Rb$_{2}$AgScI$_{6}$ (space group Fm-3m) by r²SCAN+rVV10 → nearest neighbours (Sc–I) 2.87 Å, nearest neighbours (Ag–I) 2.97 Å, nearest neighbours (Rb–I) 4.13 Å
Cu7Ag (space group Fm-3m) by r2SCAN → nearest neighbours (Cu–Ag) 2.59 Å, nearest neighbours (Cu–Cu) 2.59 Å
Ag5Au4Ga (space group P-1) by r2SCAN → nearest neighbours (Au–Ga) 2.79 Å, nearest neighbours (Ag–Ag) 2.84 Å
Pd$_{2}$HfSi (space group Cmcm) by r2SCAN → nearest neighbours (Pd–Si) 2.45 Å, nearest neighbours (Hf–Si) 2.75 Å
Co$_{3}$Ni$_{2}$Rh (space group Fddd) by r2SCAN → nearest neighbours (Ni–Ni) 2.45 Å, nearest neighbours (Co–Ni) 2.49 Å, nearest neighbours (Co–Co) 2.50 Å, nearest neighbours (Co–Rh) 2.50 Å
C$_{17}$H$_{19}$ClN$_{2}$O$_{3}$ (space group C2) by r²SCAN+rVV10 → nearest neighbours (H–O) 0.98 Å, nearest neighbours (C–H) 1.08 Å, nearest neighbours (C–N) 1.34 Å, nearest neighbours (C–C) 1.35 Å, nearest neighbours (C–O) 1.35 Å, nearest neighbours (H–Cl) 2.13 Å
Rh$_{2}$HfSn (space group I4/mmm) by r2SCAN → nearest neighbours (Rh–Hf) 2.82 Å, nearest neighbours (Rh–Sn) 2.82 Å
C$_{6}$H$_{11}$N$_{2}$O$_{4}$P (space group C222$_{1}$) by r²SCAN+rVV10 → nearest neighbours (H–N) 1.02 Å, nearest neighbours (C–H) 1.09 Å, nearest neighbours (C–O) 1.22 Å, nearest neighbours (H–P) 1.40 Å
Cs4Mn3SnCl12 (space group Im-3m) by r²SCAN+U+rVV10 → nearest neighbours (Mn–Cl) 2.46 Å, nearest neighbours (Sn–Cl) 2.74 Å, nearest neighbours (Cs–Cl) 3.68 Å
SrSeO$_{4}$ (space group I4$_{1}$/a) by r2SCAN → nearest neighbours (Se–O) 1.65 Å, nearest neighbours (Sr–O) 2.60 Å
Zr2Rh6C (space group Fm-3m) by r2SCAN → nearest neighbours (Rh–C) 2.03 Å, nearest neighbours (Zr–Rh) 2.83 Å
Pd$_{2}$InS$_{3}$ (space group P-3m1) by r2SCAN → nearest neighbours (Pd–S) 2.37 Å, nearest neighbours (In–S) 2.74 Å
MgHfF6 (space group R-3) by r2SCAN → nearest neighbours (Mg–F) 1.98 Å, nearest neighbours (Hf–F) 2.00 Å
Pd$_{5}$Au$_{2}$Ga (space group I4/mmm) by r2SCAN → nearest neighbours (Pd–Ga) 2.69 Å, nearest neighbours (Pd–Pd) 2.69 Å, nearest neighbours (Pd–Au) 2.85 Å
Y$_{6}$SnAs$_{2}$Se$_{3}$ (space group C2/m) by r²SCAN+rVV10 → nearest neighbours (Y–As) 2.84 Å, nearest neighbours (Y–Se) 2.90 Å, nearest neighbours (Y–Sn) 2.95 Å
LaAlSe$_{3}$ (space group C2/m) by r²SCAN+rVV10 → nearest neighbours (Al–Se) 2.35 Å, nearest neighbours (La–Se) 3.07 Å
K$_{4}$Mn$_{3}$Cl$_{10}$ (space group I4/mmm) by r²SCAN+U+rVV10 → nearest neighbours (Mn–Cl) 2.46 Å, nearest neighbours (K–Cl) 3.06 Å
CuNi₂B₂ (space group #127) by r2SCAN → nearest neighbours (B–B) 1.87 Å, nearest neighbours (Ni–B) 2.10 Å, nearest neighbours (Cu–B) 2.22 Å
La$_{3}$As$_{2}$Te (space group P-3m1) by r²SCAN+rVV10 → nearest neighbours (La–As) 3.02 Å, nearest neighbours (La–Te) 3.29 Å
VCrB (space group Pnma) by r2SCAN → nearest neighbours (Cr–B) 2.12 Å, nearest neighbours (V–B) 2.25 Å
Na$_{6}$PoO$_{5}$ (space group I4mm) by r2SCAN → nearest neighbours (Po–O) 2.12 Å, nearest neighbours (Na–O) 2.22 Å
C$_{16}$H$_{13}$BrOS (space group Cc) by r²SCAN+rVV10 → nearest neighbours (C–H) 1.08 Å, nearest neighbours (C–O) 1.23 Å, nearest neighbours (C–C) 1.35 Å, nearest neighbours (C–S) 1.75 Å, nearest neighbours (C–Br) 1.90 Å
Sr$_{3}$Ca (space group C2/m) by r2SCAN → nearest neighbours (Sr–Sr) 4.15 Å, nearest neighbours (Sr–Ca) 4.19 Å
Ba4Nd2Cu2O9 (space group P-4n2) by r2SCAN → nearest neighbours (Cu–O) 1.94 Å, nearest neighbours (Nd–O) 2.29 Å, nearest neighbours (Ba–O) 2.62 Å
Ta$_{2}$Ir$_{2}$InSb (space group I-42d) by r2SCAN → nearest neighbours (Ir–Sb) 2.65 Å, nearest neighbours (Ta–Ir) 2.68 Å, nearest neighbours (Ir–In) 2.71 Å
RbNaGa2H8 (space group R-3) by r2SCAN → nearest neighbours (Ga–H) 1.58 Å, nearest neighbours (Na–H) 2.32 Å, nearest neighbours (Rb–H) 3.02 Å
Fr$_{2}$Ga$_{2}$Sb$_{2}$O$_{7}$ (space group P-3m1) by r2SCAN → nearest neighbours (Ga–O) 1.78 Å, nearest neighbours (Sb–O) 1.96 Å, nearest neighbours (Fr–O) 3.18 Å
Y3NiAl3 (space group C2/m) by r2SCAN → nearest neighbours (Ni–Al) 2.40 Å, nearest neighbours (Al–Al) 2.70 Å, nearest neighbours (Y–Ni) 2.90 Å, nearest neighbours (Y–Al) 3.05 Å
Sc$_{5}$Co$_{2}$Ge (space group I4/mcm) by r2SCAN → nearest neighbours (Co–Co) 2.19 Å, nearest neighbours (Sc–Co) 2.68 Å, nearest neighbours (Sc–Ge) 2.89 Å
CaMg$_{4}$Si$_{3}$ (space group P4/mmm) by r2SCAN → nearest neighbours (Si–Si) 2.38 Å, nearest neighbours (Mg–Si) 2.70 Å, nearest neighbours (Ca–Si) 3.35 Å
Cr2ZrO7 (space group Pnnm) by r²SCAN+U → nearest neighbours (Cr–O) 1.67 Å, nearest neighbours (Zr–O) 2.08 Å
NH3BH3 (space group Cmc21) by r²SCAN+rVV10 → nearest neighbours (N–H) 1.02 Å, nearest neighbours (H–B) 1.22 Å